First-principles data

Within r2SCAN+rVV10, a supported 3-atom Al cluster on hydroxylated m-HfO₂(1̄11) bearing 2.3 terminal and 2.3 bridging OH groups per square nanometre (without surface reaction) (remark: this method missed its lab check; rests on an intact structure that is metastable against reacting with the surface) is found to have an E_upright/heaped − E_flat of 0.18 eV.
Within B3LYP-D4/C-PCM, Si–C bond breaking by HF₂⁻ ions in aqueous solution for SiF₃–C₂H₅, a cluster model of an unexposed or plasma-treated low-k dielectric film (3 added explicit waters, c(etchant) = 1 mol/L, along the associative path) (remark: this method missed its lab check) is found to have a Gibbs free energy increase at 25 °C between the two points that define the ωB97M-V barrier of 139.7 kJ/mol.
Within r2SCAN with semicore states, an O atom (bonded to 3 Ga at 1.84 to 1.92 Å) in a-InGaO (In:Ga = 1:2) (pristine structure from quench run 3) (remark: such values missed their lab check; a learned potential made the glass) is found to have a C_Q(¹⁷O) of 7.05 MHz.
A niobium atom occupying a gallium lattice site in wurtzite gallium mononitride (P6₃mc) (charge +1, spin 1/2, about C1 symmetry, nucleus: Ga with 4 N at 1.94 to 1.97 Å, 3.29 Å from the atom with the most spin) was studied in r2SCAN on HSE06 geometries, where its ⁶⁹Ga quadrupole coupling constant equals 8.81 MHz and its spin density integrated over the atom's Voronoi cell equals 0.012 electrons.
Within r2SCAN meta-GGA, the Al-P complex formed by replacing two Ru atoms with one Al and one P in Ru (elemental ruthenium) (P6₃/mmc) (cell with 96 lattice sites, actual separation 4.61 Å, nominal site separation 4.69 Å, 2 mutual host neighbours) is found to have a minimum P-Ru distance of 2.59 angstrom and a P off-site displacement of 0.08 angstrom.
Within rev-vdW-DF2, the fragmentation of surface-bound Ni(CH₂CHCH₂)₂ into Ni(CH₂CHCH₂) and CH₂CHCH₂ adsorbates on Si-terminated NiSi₂(111) after preadsorption of 15.6 × 10¹⁴ Ni atoms/cm² (slab cell with a surface area of 1.15 nm²) (remark: this method missed its lab check on clean surfaces' barriers; an earlier saddle may be higher) is found to have an Ea,rev (from separately adsorbed products) of 0.15 eV and a transition-state energy referenced to the vapor-phase reactant of -2.40 eV.
Within LAK on r2SCAN geometries, an O atom (bonded to 1 Ga and 2 Zn; 2.81 Å from the defect) at interstitial H (charge -1; as H on metal; nearest metals Zn at 1.6 Å, Ga at 1.8 Å, Zn at 2.9 Å, Ga at 3.0 Å and Ga at 3.3 Å) in amorphous indium gallium zinc oxide with an atomic ratio of In:Ga:Zn = 1:1:2 (remark: such values missed their lab check; a learned potential made the glass; usually not the lowest form at this charge; includes a lasting rearrangement of the glass) is found to have a C_Q(¹⁷O) of 3.91 MHz.
Within r2SCAN molecular dynamics, one impact of a neutral 15 eV Ar atom on bare Si0.5Ge0.5(100), with buckled dimers (p(2×2)) (incident along the normal, on a line that passes 0.80 Å from Ge at the top and 1.81 Å from Ge 1.5 Å below the top, slab at 0 K, depths below the host's highest atom, negative above it) (remark: one trajectory, not a mean) is found to have a projectile depth at 1.3 fs of -3.79 angstrom, a projectile depth at 8.9 fs of -3.14 angstrom, a projectile depth at 16.7 fs of -2.49 angstrom, a projectile depth at 24.8 fs of -1.85 angstrom, a projectile depth at 34.8 fs of -1.24 angstrom and a projectile depth at 37.2 fs of -1.15 angstrom.